Simulation summary

At the r²SCAN level, the Ti_{Sb} defect (6-fold site) in Sb₄Te₃ (R3̄m, No. 166) (1/16 substitution) (remark: doubtful: the moment doesn't fit the electron count, so bands are partly filled on this k-mesh) shows a total spin moment ms of the cell of 1.158 Bohr magnetons and a largest local spin magnetic moment μ_spin of 1.037 Bohr magnetons.
At the r²SCAN level, the N_{O} defect (site 8 of 8) in HfTiSi₂O₈ (Pm, No. 6) (1/32 substitution) shows a total spin moment ms of the cell of 1 Bohr magnetons and a largest local spin magnetic moment μ_spin of 0.669 Bohr magnetons.
According to GGA-PBEsol, the Hf_{K} defect in KNbO₃ (Pm, No. 6) (1/6 substitution) (remark: doubtful) has a total spin moment ms of the cell of 0.151 Bohr magnetons and a largest local spin magnetic moment μ_spin of 0.017 Bohr magnetons.
According to LDA, the Sn_{Tl} defect in Cu₂TlInS₄ (I4̄, No. 82) (1/4 substitution) (remark: doubtful) has a total spin moment ms of the cell of 0.358 Bohr magnetons and a largest local spin magnetic moment μ_spin of 0.061 Bohr magnetons.
According to r²SCAN, the F_{O} defect (site 2 of 3) in kagome-staircase Ni₃V₂O₈ (1/16 substitution) (remark: doubtful) has a total spin moment ms of the cell of 11 Bohr magnetons and a largest local spin magnetic moment μ_spin of 1.641 Bohr magnetons.
At the r²SCAN level, P substituting for S (next to 1 Ca and 5 Sr) in Sr3CaS4 (Cmmm) (1 in 16) shows a total spin moment ms of the cell of 1 Bohr magnetons.
According to r²SCAN, the Vac_{Ti}× defect (site 2 of 3) in H₂Ti₆O₁₃ (C2/m, No. 12) (supercell of 42 atoms) has a total spin moment ms of the cell of 4 Bohr magnetons and a largest local spin magnetic moment μ_spin of 0.714 Bohr magnetons.
At the CAM-B3LYP level, Mo substituting for In in InSb (P3m1) (1 in 18) shows a total spin moment ms of the cell of 3 Bohr magnetons and a largest local spin magnetic moment μ_spin of 2.084 Bohr magnetons.
At the GGA-PBEsol level, the S_{O} defect (site 2 of 3) in Li₂FeAlO₄ (Pmn2₁, No. 31) (1/16 substitution) shows a total spin moment ms of the cell of 20 Bohr magnetons and a largest local spin magnetic moment μ_spin of 3.911 Bohr magnetons.
According to GGA-PBEsol, the Vac_{Mg}× defect (site 2 of 3) in Mg₃CdZn₄S₈ (P3m1, No. 156) (supercell of 64 atoms) (remark: doubtful: the cell isn't fully relaxed) has a total spin moment ms of the cell of 0.670 Bohr magnetons and a largest local spin magnetic moment μ_spin of 0.197 Bohr magnetons.
At the r2SCAN+D3(BJ)-ATM level, a neutral Th-on-Ba antisite in BaThP2O8 (C2/c) (48-atom cell) shows a total spin moment ms of the cell of 2 Bohr magnetons and a largest local spin magnetic moment μ_spin of 0.861 Bohr magnetons.
According to TPSS, W substituting for As (3-fold site) in As2Se3 (C2/m) (1 in 12) has a total spin moment ms of the cell of 3 Bohr magnetons and a largest local spin magnetic moment μ_spin of 1.667 Bohr magnetons.